Simulation summary

1. pyrochlore calcium pyrotantalate, Pt(Ca), 1 out of 8: HSE06 (remark: doubtful: the run may have ended in a false, metastable or unconverged electronic or spin state) theoretical maximum bandgap in the neighbourhood of the Fermi energy 0.933 eV, theoretical energy separation between the highest filled and lowest empty states 0.000 eV, largest single-site spin moment (m_max) 1.360 μB
2. CdGaSbSe (R3m, no. 160), S(Sb), 1 out of 13: r2SCAN (remark: doubtful) substitution energy 0.00 eV
3. AgCs₂F₆Lu (Fm-3m, no. 225): SevenNet-0 (machine-learned potential) formation energy per atom -2.99 eV/atom
4. As₂Se₅Sn₂ (P-3m1, no. 164): HISS theoretical maximum bandgap in the neighbourhood of the Fermi energy 0.387 eV, theoretical energy separation between the highest filled and lowest empty states 0.387 eV
5. BrClPb (Pnma, no. 62), (110) slab, 7.8 Å slab: r2SCAN mean distance to the closest neighbouring atom 2.829 Å, distance between the top and bottom atomic planes of the slab 7.630 Å, minimum distance between any two atoms 2.638 Å
6. BiCdCl₆K (P312, no. 149), (11-20) slab, 10.4 Å slab: HSE12s E_vac − E_CBM 3.63 eV
7. S₂Se₂SnW (Cm, no. 8), freestanding sheet, 3-layer stack: HISS (remark: doubtful) vacuum work function 6.19 eV
8. AgCd (Pm-3m, no. 221), (110) slab, 14.1 Å slab: r2SCAN (remark: doubtful) DOS within ~0.2 eV of E_F 0.287 states/eV per atom
9. Li₂Na₂NpO₅ (Cm, no. 8): PBEsol minimum distance between any two atoms 1.976 Å
10. PtRhScZn (F-43m, no. 216), (110) slab, 6.6 Å slab: vdW-DF2 DOS within ~0.2 eV of E_F 0.398 states/eV per atom
11. InTi₅ (Amm2, no. 38): PBEsol DOS within ~0.4 eV of E_F 1.289 states/eV per atom
12. Cu2InGaO4 (P-3m1), neutral Cu interstitial, 32-atom cell, from the pure elements: LDA (remark: doubtful: it includes the strain energy of another functional's geometry) E_form 2.31 eV